DFT results

According to AM05, Ge₃SSeTe (space group P3m1, #156) has a m_h* (harmonic average over directions) of 0.138 m_0.
At the LDA (VWN) level, SnCdO₂ (space group P4mm, #99) shows a theoretical E_g of 0.50 eV.